Task: estimate the rVV10 result for Cu2VS4 in P-42m.
Answer: D(E) averaged from about 0.2 eV below to about 0.2 eV above EF 0.811 states/eV per atom, modulus of rigidity (Hill average) 11.42 GPa, E_VRH 30.33 GPa, elastic stiffness constant C11 94.41 GPa, elastic stiffness constant C12 14.63 GPa and elastic stiffness constant C13 13.77 GPa

Q: What does PET-OMAD-S (machine-learned potential) give for Pb on the Ag site (PbAg) (site 1 of 2) in Ag3PSe4 in I-42m (1 out of 12)?
A: The energy of substitution is -0.08 eV.

Task: estimate the PBEsol result for the PdCuSn(001) surface in I4/mmm (20.3 Å slab).
Answer: surface energy γ 0.89 J m-2

Task: estimate the LDA result for the YAu2(001) surface in I4/mmm (13.4 Å slab).
Answer: calculated energy band gap 0.00 eV

Q: What does r²SCAN give for Cr on the Ge site (CrGe) in D03 Fe3Ge (1 out of 8) (remark: doubtful)?
A: The D(E) averaged from about 0.4 eV below to about 0.4 eV above EF is 0.755 states/eV per atom, the spin polarization around the Fermi energy is -53.24 %, the total magnetization of the cell is 55.53 Bohr magnetons and the maximum site-projected spin moment is 2.773 Bohr magnetons.

Task: estimate the PBEsol result for Pd4Te in P-42_1c.
Answer: elastic stiffness constant C33 166.2 GPa, elastic stiffness constant C44 37.73 GPa, largest normal-mode wavenumber at the simulation cell's Brillouin-zone center 228.4 cm⁻¹, Poisson's ratio (Voigt–Reuss–Hill average) 0.407, longitudinal sound speed in the polycrystalline material 4.236 km s⁻¹ and polycrystalline transverse sound velocity 1.674 km s⁻¹

Task: estimate the PET-OMat-S (machine-learned potential) result for ScIn2CrO6 in R3.
Answer: elastic stiffness constant C44 76.21 GPa, Poisson's ratio (Voigt–Reuss–Hill average) 0.311, longitudinal sound speed in the polycrystalline material 6.681 km s⁻¹, polycrystalline transverse sound velocity 3.502 km s⁻¹ and ΘD (elastic) 508.0 K

Task: estimate the LDA result for Ir3S8 in R-3.
Answer: calculated energy band gap 0.00 eV

Task: estimate the PBEsol result for Sb on the Cu site (SbCu) in Cu2ZnSiSe4 in Pmn2_1 (1 out of 8).
Answer: energy of substitution 2.37 eV

Q: What does HSE12s give for the Cu2InSe2S(010) surface in Cc (5.9 Å slab) (remark: doubtful: it includes the strain energy of another functional's geometry)?
A: The surface energy γ is 0.50 J m-2.

Q: What does PBEsol give for Pt2GeSn in Pmmn?
A: The volume is 18.4 A^3/atom.

Task: estimate the HISS result for the Pb2O3(001) surface in P2_1/c (3.6 Å slab).
Answer: ionization potential 6.54 eV

Task: estimate the PBEsol result for ordered Cs0.25Rb0.75Hg in P1.
Answer: volume 42.2 A^3/atom

Task: estimate the r²SCAN result for Sb on the Sn site (SbSn) in La3Pd2NiSn3 in P31m (1 out of 9).
Answer: energy of substitution -0.10 eV

Task: estimate the PBEsol result for a thin (100)-oriented layer of SrIn2Bi (about 10 Å thick, orientation given in the ordered crystal's axes, with gallium in place of the outermost indium).
Answer: average nearest-neighbor distance 2.986 Å, out-of-plane distance between the outermost atoms 7.570 Å and distance from a substituted site to the nearest host atom in the film 2.793 Å

Task: estimate the PBEsol+DMFT result for Al on the Fe site (AlFe) in Cu3FeSe4 in P-43m (1 out of 4).
Answer: maximum long-time d-shell magnetic moment in the paramagnetic phase 2.217 Bohr magnetons and instantaneous d-shell moment (maximum over sites) 2.607 Bohr magnetons